Simulation summary

crystal, symmetry, functional, remark, result
Ho3DyMn4P4, Pmmn, DFT-PBE, -, volume 17 Å^3/atom
KCoMnAs2, I-4m2, DFT-PBE, doubtful, total magnetic moment per atom 0.3 μB per atom
CuCrTiS4, Ima2, DFT-PBEsol, -, total magnetic moment per atom 0.4 μB per atom
In2Ga3P5, C2, GFN1-xTB (tight binding), -, ΘD (elastic) 335.5 K